Task: estimate the r2SCAN+rVV10 result for the reaction iPrOH → OiPr* + H* (by O-H scission; iPrOH = isopropanol) on a-HfO2 with an OH site density of 6.7 sites/nm² (lateral cell area: 1.19 nm²) (remark: not checked against measurements; one patch of a glass that a learned potential made).
Answer: E(adsorbed products) − E(separated reactants) -1.10 eV

Task: estimate the PBE0-D3(BJ)//ωB97X-D3(BJ) result for gaseous SiH2(NMe3) (name: dihydrido(trimethylamine)silicon) (remark: not checked against measurements; the ion is at best metastable; a dipole-bound anion wouldn't show in this basis).
Answer: adiabatic electron affinity EA_ad (anion fragments into a weakly bound complex) -0.03 eV

Task: estimate the LDA result for wurtzite GaN with 41.7% Sc on the cation sublattice ((0001) thin film under +2% biaxial strain, one quasirandom Ga28Sc20N48 supercell) (remark: not checked against measurements).
Answer: static dielectric constant perpendicular to c at fixed strain 11.64 and ε_∥(0) for E ∥ c at fixed strain 16.78

Q: What does ωB97X-D3(BJ) give for the gas-phase reaction Si(OCH3)3(CH2CH2CH3) + Si(O)(OSiH3)3 → Si(OCH3)3(CH2CHCH3) + Si(OH)(OSiH3)3 (second reactant: a molecular model of a non-bridging oxygen, which is an Si-O radical; surface modeled: silica)?
A: The R_C–H (reacting bond in reactant 1) is 1.10 Å, the Mayer bond order (MBO) of the reactive C–H bond in the first reactant is 0.95 and the Hirshfeld atomic charge of the carbon at the reaction centre in the first reactant is -0.07 e.